- the aqueous cleavage of the Si-O bond of Si(OH)-O at a bridgehead of the cage Si(OSiH2O)3SiH (a cluster model of SiO2) by OH⁻, 3 further explicit waters, etchant at 1 mol/L, associative path: r2SCAN-D4/SMD//B3LYP-D4 (remark: this method missed its lab check) ΔG‡ at 25 °C (maximum rise in G from the reactants or any prior minimum) 58.0 kJ/mol, lg(k/s⁻¹) per bond from Eyring theory at 25 °C and c(etchant) = 1 mol/L 2.6
- InGaZnO4 in the amorphous phase, O atom (bonded to 2 In, 1 Ga and 1 Zn; to 1 In, 1 Ga and 1 Zn without the defect; 3.54 Å from the defect) at interstitial H (charge -1; as a hydroxyl; nearest metals Ga at 2.4 Å, In at 2.5 Å, In at 2.7 Å, In at 2.9 Å and In at 3.1 Å): HSE06 on r2SCAN geometries (remark: such values missed their lab check; a learned potential made the glass; metals trap two of the electrons, and in HSE06 such forms are almost never as stable as charge +1; includes a lasting rearrangement of the glass; the sign means little, as η is near 1) ¹⁷O NMR quadrupolar coupling parameter C_Q -3.34 MHz
- fluorinated m-HfO2(-111) with 18.3 F/nm², reaction Hf(py)* + 4 F* → Hf vacancy + HfF4(py)(g) (py = pyridine) at a top Hf atom (originally bonded to already come out onto the surface, 6.3 Å from its site, and has 6 F), after surface restructuring, in a cell of 1.31 nm²: HSE06-D3(BJ)//r2SCAN+rVV10 (remark: not checked against measurements; the surface has many rebuilt forms, and lower ones may exist; the surface is metastable, as it has a lower form) desorption energy of the etching product 3.27 eV
- gaseous Ir(NH2), name: amidoiridium: r2SCAN-D4//ωB97X-D3(BJ) (remark: not checked against measurements) adiabatic IE 8.06 eV, vertical electron affinity (VEA) 0.86 eV, AEA 0.95 eV, VDE (anion) 1.10 eV
- ZnO (P63mc) at a doping level of 2.6×10²¹ cm⁻³ (6.25% substitution of Zn by Mg), periodic neutral impurities, r2SCAN lattice of the undoped host, spin-orbit coupling neglected: TASK on r2SCAN geometries (remark: not checked against measurements) number of mobile carriers per dopant in the bands of the host 0.00
- amorphous mixed oxide of indium, gallium and zinc in the atomic proportions 5:1:6, In atom (with a share of the trapped electrons; neighbours O at 2.07, 2.13, 2.18 and 2.28 Å; nearest metal Ga at 2.70 Å; 1.83 Å from the defect) at an O vacancy (charge 0; the missing O was bonded to 2 In, 1 Ga and 1 Zn; nearest metals Ga at 1.6 Å, In at 1.8 Å, Zn at 2.3 Å, In at 2.7 Å and In at 3.5 Å): r²SCAN (remark: such values missed their lab check, which had only other elements; a learned potential made the glass) ¹¹⁵In quadrupolar coupling constant C_Q 351 MHz, asymmetry ηQ of the quadrupole coupling tensor 0.24
- gas-phase ion-pair formation e⁻ + TeCl(OiPr) → TeCl⁻ + OiPr⁺ (rearranged) + e⁻: B2GP-PLYP-D3(BJ)//ωB97X-D3(BJ) (remark: not checked against measurements) thermodynamic threshold energy at 0 K 5.68 eV
- O-precovered Ru(0001) (0.25 ML, hcp sites, 2×2), N atom (bonded to 3 Ru of the surface) of adsorbed atomic N, surface coverage 0.99 nm⁻²: RPBE ΔSCF on r2SCAN+rVV10 geometries (remark: not checked against measurements) shift in N 1s core ionisation energy (binding energy plus adsorbate-free surface work function) relative to nitrogen attached to 3 H in NH3 gas -3.53 eV